scalar-relativistic ωB97M-V run on single gas-phase pair of neutral Kr and Ta atoms, lowest electronic state found, classical scattering by the repulsive part of the potential, by centre-of-mass energy (remark: not checked against measurements) finished: momentum-transfer cross section at 100 eV = 5.13 Å², momentum-transfer cross section at 300 eV = 3.21 Å², momentum-transfer cross section at 1000 eV = 1.78 Å², momentum-transfer cross section at 3000 eV = 0.989 Å²
scalar-relativistic Hartree-Fock run on an isolated pair of neutral S and Pd atoms, lowest electronic state found, classical scattering by the repulsive part of the potential, by centre-of-mass energy (remark: not checked against measurements) finished: momentum-transfer cross section at 100 eV = 3.68 Å², momentum-transfer cross section at 300 eV = 2.33 Å², momentum-transfer cross section at 1000 eV = 1.23 Å², momentum-transfer cross section at 3000 eV = 0.597 Å²
scalar-relativistic MP2 run on single gas-phase pair of neutral C and Os atoms, lowest electronic state found, classical scattering by the repulsive part of the potential, by centre-of-mass energy (remark: not checked against measurements) finished: momentum-transfer cross section at 100 eV = 2.53 Å²
scalar-relativistic MP2 run on single gas-phase pair of neutral Li and As atoms, lowest electronic state found, classical scattering by the repulsive part of the potential, by centre-of-mass energy (remark: not checked against measurements) finished: momentum-transfer cross section at 100 eV = 1.69 Å², momentum-transfer cross section at 300 eV = 0.872 Å², momentum-transfer cross section at 1000 eV = 0.345 Å², momentum-transfer cross section at 3000 eV = 0.130 Å²
scalar-relativistic LDA run on single gas-phase pair of neutral Al and Sn atoms, lowest electronic state found, classical scattering by the repulsive part of the potential, by centre-of-mass energy (remark: not checked against measurements) finished: momentum-transfer cross section at 100 eV = 3.78 Å², momentum-transfer cross section at 300 eV = 2.30 Å², momentum-transfer cross section at 1000 eV = 1.17 Å²
scalar-relativistic r²SCAN run on single gas-phase pair of neutral P and Rb atoms, lowest electronic state found, classical scattering by the repulsive part of the potential, by centre-of-mass energy (remark: not checked against measurements) finished: momentum-transfer cross section at 100 eV = 4.00 Å², momentum-transfer cross section at 300 eV = 2.31 Å², momentum-transfer cross section at 1000 eV = 1.09 Å², momentum-transfer cross section at 3000 eV = 0.512 Å²
scalar-relativistic r²SCAN run on single gas-phase pair of neutral Li and Ge atoms, lowest electronic state found, classical scattering by the repulsive part of the potential, by centre-of-mass energy (remark: not checked against measurements) finished: momentum-transfer cross section at 100 eV = 1.67 Å², momentum-transfer cross section at 300 eV = 0.851 Å², momentum-transfer cross section at 1000 eV = 0.335 Å², momentum-transfer cross section at 3000 eV = 0.127 Å²
scalar-relativistic ωB97M-V run on an isolated pair of neutral P and Zr atoms, lowest electronic state found, classical scattering by the repulsive part of the potential, by centre-of-mass energy (remark: not checked against measurements) finished: momentum-transfer cross section at 100 eV = 3.90 Å², momentum-transfer cross section at 300 eV = 2.34 Å², momentum-transfer cross section at 1000 eV = 1.12 Å², momentum-transfer cross section at 3000 eV = 0.535 Å²
scalar-relativistic CCSD(T) run on single gas-phase pair of neutral O and Zr atoms, lowest electronic state found, classical scattering by the repulsive part of the potential, by centre-of-mass energy (remark: not checked against measurements) finished: momentum-transfer cross section at 100 eV = 2.54 Å²
scalar-relativistic CCSD(T) run on single gas-phase pair of neutral Si and Re atoms, lowest electronic state found, classical scattering by the repulsive part of the potential, by centre-of-mass energy (remark: not checked against measurements; less sure, as one determinant describes the pair poorly) finished: momentum-transfer cross section at 100 eV = 3.95 Å², momentum-transfer cross section at 300 eV = 2.43 Å²
scalar-relativistic MP2 run on single gas-phase pair of neutral As and Y atoms, lowest electronic state found, classical scattering by the repulsive part of the potential, by centre-of-mass energy (remark: not checked against measurements; less sure, as one determinant describes the pair poorly) finished: momentum-transfer cross section at 100 eV = 4.57 Å², momentum-transfer cross section at 300 eV = 2.77 Å², momentum-transfer cross section at 1000 eV = 1.47 Å², momentum-transfer cross section at 3000 eV = 0.781 Å²
scalar-relativistic PBE0 run on an isolated pair of neutral Ba and Pb atoms, lowest electronic state found, classical scattering by the repulsive part of the potential, by centre-of-mass energy (remark: not checked against measurements) finished: momentum-transfer cross section at 100 eV = 6.50 Å², momentum-transfer cross section at 300 eV = 4.14 Å², momentum-transfer cross section at 1000 eV = 2.38 Å², momentum-transfer cross section at 3000 eV = 1.33 Å²
scalar-relativistic CCSD(T) run on an isolated pair of neutral Na and Hf atoms, lowest electronic state found, classical scattering by the repulsive part of the potential, by centre-of-mass energy (remark: not checked against measurements; less sure, as one determinant describes the pair poorly) finished: momentum-transfer cross section at 100 eV = 3.59 Å², momentum-transfer cross section at 300 eV = 2.06 Å², momentum-transfer cross section at 1000 eV = 1.07 Å², momentum-transfer cross section at 3000 eV = 0.535 Å²
scalar-relativistic r²SCAN run on single gas-phase pair of neutral Cr and Cs atoms, lowest electronic state found, classical scattering by the repulsive part of the potential, by centre-of-mass energy (remark: not checked against measurements) finished: momentum-transfer cross section at 100 eV = 4.66 Å², momentum-transfer cross section at 300 eV = 2.86 Å², momentum-transfer cross section at 1000 eV = 1.50 Å², momentum-transfer cross section at 3000 eV = 0.783 Å²
scalar-relativistic ωB97M-V run on single gas-phase pair of neutral Fe and Hf atoms, lowest electronic state found, classical scattering by the repulsive part of the potential, by centre-of-mass energy (remark: not checked against measurements) finished: momentum-transfer cross section at 100 eV = 3.78 Å², momentum-transfer cross section at 300 eV = 2.53 Å², momentum-transfer cross section at 1000 eV = 1.50 Å², momentum-transfer cross section at 3000 eV = 0.837 Å²
scalar-relativistic CCSD(T) run on single gas-phase pair of neutral Zn and Nb atoms, lowest electronic state found, classical scattering by the repulsive part of the potential, by centre-of-mass energy (remark: not checked against measurements; less sure, as one determinant describes the pair poorly) finished: momentum-transfer cross section at 100 eV = 4.11 Å²